SnZn2GeN4 in I-4
functional: PBEsol
calculated largest spacing between adjacent energy levels near the Fermi level: 0.765 eV
calculated occupied-unoccupied gap: 0.765 eV